DFT results

Task: estimate the r²SCAN with HSE06 band edges result for a substitutional selenium impurity at the fluorine site (SeF) in α-calcium difluoride (remark: a further charge may be stable; the carriers may be the host's own; a charge may not be stable; this method missed its lab check).
Answer: most positive stable charge state 5 e

Q: What does r²SCAN+rVV10 with HSE06 band edges give for an interstitial hydrogen atom (H<sub>i</sub>) in galena (lead monosulfide) (remark: this method missed its lab check)?
A: The most positive stable charge state is 1 e and the lower end of the stable charge-state range is -1 e.

Task: estimate the r²SCAN+rVV10 with HSE06 band edges result for Li on Al's site in In3AlAs4 in P-43m (an ordered alloy) (remark: a further charge may be stable).
Answer: most positive stable charge state -1 e and lower end of the stable charge-state range -2 e

Task: estimate the DD-RSH-CAM result for Cr on Zn's site in Zn4SeS3 in P-43m (an ordered alloy) (remark: this method missed its lab check).
Answer: most positive stable charge state 1 e and lower end of the stable charge-state range -1 e

Task: estimate the r²SCAN+rVV10 with HSE06 band edges result for an interstitial potassium atom (K<sub>i</sub>) in ordered Mg<sub>0.5</sub>Zn<sub>0.5</sub>Se in P-4m2 (atomically ordered alloy) (remark: the carriers may be the host's own; a lower state may be missing; a further charge may be stable).
Answer: most positive stable charge state 1 e and lower end of the stable charge-state range 0.00 e

Q: What does HSE06 hybrid DFT give for an interstitial silver atom (Ag<sub>i</sub>) in bixbyite lanthanum sesquioxide (remark: a further charge may be stable; a lower state may be missing; the carriers may be the host's own; this method missed its lab check)?
A: The most positive stable charge state is 3 e.

Q: What does DD-RSH-CAM give for a substitutional lead impurity at the tantalum site (PbTa) in B-ditantalum pentoxide (remark: a further charge may be stable; this method missed its lab check)?
A: The most positive stable charge state is 0.00 e.

Q: What does DD-RSH-CAM give for a substitutional germanium impurity at the aluminum site (GeAl) in ordered Ga<sub>0.25</sub>Al<sub>0.75</sub>P in P-43m (atomically ordered alloy) (remark: this method missed its lab check)?
A: The most positive stable charge state is 1 e and the lower end of the stable charge-state range is 0.00 e.

Task: estimate the DD-RSH-CAM result for a substitutional fluorine impurity at the arsenic site (FAs) in ordered In<sub>0.25</sub>Al<sub>0.75</sub>As in P-43m (atomically ordered alloy) (remark: a further charge may be stable).
Answer: most positive stable charge state 2 e

Q: What does DD-RSH-CAM give for a substitutional tin impurity at the antimony site (SnSb) in ordered AlSb<sub>0.5</sub>As<sub>0.5</sub> in P-4m2 (atomically ordered alloy) (remark: this method missed its lab check)?
A: The most positive stable charge state is 1 e and the lower end of the stable charge-state range is -1 e.

Q: What does HSE06 hybrid DFT give for a substitutional aluminum impurity at the zinc site (AlZn) in zinc-blende ZnS (remark: this method missed its lab check)?
A: The most positive stable charge state is 1 e and the lower end of the stable charge-state range is 0.00 e.

Task: estimate the DD-RSH-CAM result for O on F's site in alpha-AlF3 in R-3c (remark: the carriers may be the host's own; a charge may not be stable; this method missed its lab check).
Answer: most positive stable charge state 2 e

Q: What does HSE06 hybrid DFT give for Pd on In's site in InAl3P4 in P-43m (an ordered alloy)?
A: The most positive stable charge state is 1 e and the lower end of the stable charge-state range is -2 e.

Task: estimate the r²SCAN with HSE06 band edges result for Au on Hf's site in HfSiO4 in I41/amd (remark: a charge may not be stable; the carriers may be the host's own).
Answer: most positive stable charge state 3 e

Q: What does HSE06 hybrid DFT give for an interstitial palladium atom (Pd<sub>i</sub>) in ordered In<sub>0.5</sub>Al<sub>0.5</sub>P in P-4m2 (remark: a lower state may be missing; a further charge may be stable; a charge may not be stable; this method missed its lab check)?
A: The most positive stable charge state is 1 e and the lower end of the stable charge-state range is 0.00 e.

Q: What does r²SCAN with HSE06 band edges give for Pt on Pb's site in tetragonal PbTiO3 in P4mm (remark: a further charge may be stable; a charge may not be stable)?
A: The most positive stable charge state is 2 e.

Q: What does HSE06 hybrid DFT give for interstitial Ar in zinc-blende GaP in F-43m (remark: the carriers may be the host's own; a lower state may be missing; this method missed its lab check)?
A: The most positive stable charge state is 2 e and the lower end of the stable charge-state range is 0.00 e.

Task: estimate the r²SCAN with HSE06 band edges result for a substitutional molybdenum impurity at the zirconium site (MoZr) in zircon (ZrSiO<sub>4</sub>) (remark: a further charge may be stable).
Answer: most positive stable charge state 2 e and lower end of the stable charge-state range -1 e

Task: estimate the r²SCAN with HSE06 band edges result for an interstitial cobalt atom (Co<sub>i</sub>) in ordered Mg<sub>0.25</sub>Zn<sub>0.75</sub>Se in P-43m (atomically ordered alloy) (remark: a lower state may be missing; a further charge may be stable).
Answer: most positive stable charge state 2 e and lower end of the stable charge-state range 0.00 e

Q: What does DD-RSH-CAM give for a substitutional barium impurity at the aluminum site (BaAl) in magnesium aluminium oxide spinel (remark: a lower state may be missing; a further charge may be stable; this method missed its lab check)?
A: The most positive stable charge state is 2 e and the lower end of the stable charge-state range is -1 e.

Q: What does DD-RSH-CAM give for a substitutional silicon impurity at the aluminum site (SiAl) in ordered Ga<sub>0.875</sub>Al<sub>0.125</sub>As in F-43m (atomically ordered alloy) (remark: this method missed its lab check)?
A: The most positive stable charge state is 1 e and the lower end of the stable charge-state range is 0.00 e.

Task: estimate the DD-RSH-CAM result for a substitutional lead impurity at the aluminum site (PbAl) in ordered Ga<sub>0.125</sub>Al<sub>0.875</sub>N in Cm (ordered compound, not a random alloy, Wyckoff site 2a, 4 × N at d<sub>avg</sub> = 1.90 Å) (remark: this method missed its lab check).
Answer: most positive stable charge state 1 e and lower end of the stable charge-state range -1 e

Task: estimate the r²SCAN with HSE06 band edges result for a substitutional bromine impurity at the oxygen site (BrO) in tetragonal barium metatitanate (site 1b, first coordination shell 2 × Ti, average site–Ti distance 2.05 Å) (remark: the perfect host is probably unstable at 0 K; a further charge may be stable; this method missed its lab check).
Answer: most positive stable charge state 1 e and lower end of the stable charge-state range 0.00 e

Task: estimate the HSE06 hybrid DFT result for interstitial N in stibnite Sb2S3 in Pnma (remark: a lower state may be missing; a further charge may be stable; this method missed its lab check).
Answer: most positive stable charge state 5 e and lower end of the stable charge-state range -3 e